Computed values

formula, space group, functional, orientationally averaged effective hole mass (harmonic average) [m_0]
Hf2ZrSnO8, R3m, GGA-PBE, 0.956